First-principles data

* a-InGaZnO$_4$ (low density, 5.24 g/cc), In atom (bonded to 5 O; 3.84 Å from the defect) at an O vacancy (charge +2; the missing O was bonded to 2 Ga and 1 Zn; nearest metals Zn at 1.7 Å, Ga at 2.6 Å, Ga at 2.8 Å, Ga at 3.6 Å and Ga at 3.7 Å): r2SCAN (remark: such values missed their lab check, which had only other elements; a learned potential made the glass; includes a lasting rearrangement of the glass) C_Q(¹¹⁵In) 272 MHz, electric field gradient asymmetry parameter 0.30